DFT results

Ni4InSb [C2/m] by MACE-MPA-0 (machine-learned potential) => formation enthalpy 0.0 eV/atom
Zr₂TiAg [P4/mmm, No. 123] by DFT-r2SCAN => formation enthalpy -0.1 eV/atom
CsInS₂ [R3̄m, No. 166] by AM05 => formation enthalpy -1.0 eV/atom
SrZrP₂O₈ [C2/m, No. 12] by rMS-RPBEl => formation enthalpy -2.7 eV/atom
In₅Br₃I₂ [C2/m, No. 12] by DFT-r2SCAN => formation enthalpy -0.7 eV/atom
BaMg4Ga2Pb [P4/mmm] by DFT (LDA) => formation enthalpy -0.3 eV/atom
BaCa₂Mg [Fm3̄m, No. 225] by PET-OMat-S (machine-learned potential) => formation enthalpy 0.0 eV/atom
Hg2SSe [I-42d] by DFT-HSE06 => formation enthalpy -0.3 eV/atom
Cd₃HgS₂Se₂ [R3m, No. 160] by DFT-r2SCAN => formation enthalpy -0.7 eV/atom
AlGa₃N₃P [Cm, No. 8] by DFT-r2SCAN => formation enthalpy -0.6 eV/atom
MgTl₂Se₄ [R3̄m, No. 166] by PET-OMAD-S+D3(BJ) (machine-learned potential) => formation enthalpy -0.4 eV/atom
calcium thioaluminate [I422, No. 97] by DFT-PBEsol => formation enthalpy -1.4 eV/atom